Computed values

formula	case	method	remark	equilibrium length of the newly formed O-Zn bond in the optimized product structure [Å]
fluorinated hexagonal wurtzite (P6_3mc) ZnO(10-10) with 11.9 F/nm²	ligand transfer F* + Hacac → acac* + HF, which hands acac to a top Zn atom (originally bonded to 4 F and 1 O), surface unit cell of 1.34 nm²	r2SCAN+rVV10	the surface is metastable, as it has a lower form	1.94